{"compound": "gaseous CoCp(CO)(OH2)", "system": "name: aqua(carbonyl)(cyclopentadienyl)cobalt", "method": "ωB97M-V//ωB97X-D3(BJ)", "remark": "a ground state's spin is unsure; spin-contaminated", "C 2p character of the orbital vacated on vertical ionization [%]": 46, "Co 3d character of the orbital vacated on vertical ionization [%]": 41, "RMS radius of the vertically ionized orbital [Å]": 1.8}
{"compound": "gaseous Nb(iPr)Cl4", "system": "name: tetrachloro(isopropyl)niobium", "method": "ωB97M-V//ωB97X-D3(BJ)", "C 2p character of the orbital vacated on vertical ionization [%]": 46, "Nb 4d character of the orbital vacated on vertical ionization [%]": 21, "Cl 3p character of the orbital vacated on vertical ionization [%]": 15, "H 1s character of the orbital vacated on vertical ionization [%]": 13, "RMS radius of the vertically ionized orbital [Å]": 2.0}
{"compound": "gaseous Ti(MeCp)H3", "system": "name: trihydrido(methylcyclopentadienyl)titanium", "method": "ωB97M-V//ωB97X-D3(BJ)", "C 2p character of the orbital vacated on vertical ionization [%]": 76, "Ti 3d character of the orbital vacated on vertical ionization [%]": 17, "H 1s character of the orbital vacated on vertical ionization [%]": 5, "RMS radius of the vertically ionized orbital [Å]": 1.8}